DFT results

r2SCAN meta-GGA gives interstitial H in amorphous In-Sn-Zn oxide (In:Sn:Zn = 1:1:1) (charge -1, with H bonded to Zn at 1.76 Å, In at 1.83 Å, In at 2.45 Å, and 2.45 Å from the nearest O) (remark: a learned potential made the glass; this method's wavenumbers just missed their lab check) a highest harmonic vibrational frequency of H of 1710 cm^-1 and a QTAIM charge of H of -0.47 e.
r2SCAN meta-GGA gives an O vacancy holding one H in amorphous Al-Sn-Zn oxide (Al:Sn:Zn = 1:2:4) (charge +1, with H bonded to Zn at 1.78 Å, Sn at 1.93 Å, and 2.64 Å from the nearest O) (remark: a learned potential made the glass; this method's wavenumbers just missed their lab check) a highest harmonic vibrational frequency of H of 1262 cm^-1 and a QTAIM charge of H of -0.48 e.
r2SCAN meta-GGA gives hydrogen interstitial defect in a-In-Sn-O, In/Sn = 5/1 (defect charge -1, H bridging two In at 1.81 and 2.21 Å, H to nearest O 2.69 Å) (remark: a learned potential made the glass; this method's wavenumbers just missed their lab check) a highest harmonic vibrational frequency of H of 1498 cm^-1 and a QTAIM charge of H of -0.45 e.
r2SCAN meta-GGA gives interstitial H in amorphous In-W oxide (In:W = 14:1) (charge -1, with H bonded to In at 1.78 Å, In at 1.97 Å, and 2.28 Å from the nearest O) (remark: a learned potential made the glass; this method's wavenumbers just missed their lab check) a highest harmonic vibrational frequency of H of 1607 cm^-1 and a QTAIM charge of H of -0.38 e.
r2SCAN meta-GGA gives an O vacancy holding one H in amorphous In2O3 (in cells of 150 atoms) (charge +1, with H bonded to In at 1.94 Å, In at 2.03 Å, In at 2.40 Å, and 2.54 Å from the nearest O) (remark: a learned potential made the glass; this method's wavenumbers just missed their lab check) a highest harmonic vibrational frequency of H of 1247 cm^-1 and a QTAIM charge of H of -0.50 e.
r2SCAN meta-GGA predicts that an O vacancy holding one H in amorphous In-Ti oxide (In:Ti = 5:1) (defect charge -1, H bridging two In at 1.83 and 2.00 Å, H to nearest O 2.54 Å) (remark: a learned potential made the glass; this method's wavenumbers just missed their lab check) has a highest harmonic vibrational frequency of H of 1473 cm^-1 and a QTAIM charge of H of -0.43 e.
r2SCAN meta-GGA gives an O vacancy holding one H in amorphous In-Ga-Sn oxide (In:Ga:Sn = 1:1:1) (charge -1, with H bonded to Ga at 1.67 Å, Ga at 1.76 Å, and 2.30 Å from the nearest O) (remark: a learned potential made the glass; this method's wavenumbers just missed their lab check) a highest harmonic vibrational frequency of H of 1759 cm^-1 and a QTAIM charge of H of -0.49 e.
r2SCAN meta-GGA predicts that hydrogen interstitial defect in a-In-Si-O, In/Si = 5/1 (defect charge -1, H bridging two In at 1.73 and 2.06 Å, H to nearest O 2.44 Å) (remark: a learned potential made the glass; this method's wavenumbers just missed their lab check) has a highest harmonic vibrational frequency of H of 1856 cm^-1 and a QTAIM charge of H of -0.41 e.
r2SCAN meta-GGA gives an O vacancy holding one H in amorphous Sn-Zn oxide (Sn:Zn = 2:1) (defect charge -1, H bridging two Zn at 1.62 and 1.68 Å, H to nearest O 2.53 Å) (remark: a learned potential made the glass; this method's wavenumbers just missed their lab check) a highest harmonic vibrational frequency of H of 1756 cm^-1 and a QTAIM charge of H of -0.43 e.
r2SCAN meta-GGA gives an O vacancy holding one H in amorphous In-Nb oxide (In:Nb = 5:1) (In–H–Nb bridge in charge state -1, In–H 1.79 Å, H–Nb 2.19 Å, min. H···O separation 2.51 Å) (remark: a learned potential made the glass; this method's wavenumbers just missed their lab check) a highest harmonic vibrational frequency of H of 1567 cm^-1 and a QTAIM charge of H of -0.46 e.
r2SCAN meta-GGA predicts that one H atom captured in an O vacancy in a-InWZnO_x (In:W:Zn = 3:1:2) (Zn–H–In bridge in charge state +1, Zn–H 1.72 Å, H–In 2.16 Å, min. H···O separation 2.74 Å) (remark: a learned potential made the glass; this method's wavenumbers just missed their lab check) has a highest harmonic vibrational frequency of H of 1167 cm^-1 and a QTAIM charge of H of -0.45 e.